At the r2SCAN meta-GGA level, a β-NbBiO4(001) slab shows an ionization potential of 7.05 eV.